[PBEsol] A15 Zr₃Au: ρ(300 K) = 47.1 uOhm cm
[PBEsol] L12 YAl3 (Pm-3m): ρ(300 K) = 8.2 uOhm cm
[PBEsol] cubic Laves phase YIr₂: ρ(300 K) = 71.3 uOhm cm
[r²SCAN] H4 Li2 Na2 Pd1 (I4/mmm, No. 139): ρ(300 K) = 32.4 uOhm cm
[r²SCAN] Ir2 P2 Rb1 (I4/mmm, No. 139): ρ(300 K) = 22.4 uOhm cm
[r²SCAN] Al5 Pd1 (I4/mcm, No. 140): ρ(300 K) = 16.3 uOhm cm
[r²SCAN] Mg1 Pd2 Sn1 (Fm3̄m, No. 225): ρ(300 K) = 10.1 uOhm cm
[r²SCAN] Cu1 Hf1 P1 Si1 (P4/nmm, No. 129): ρ(300 K) = 14.7 uOhm cm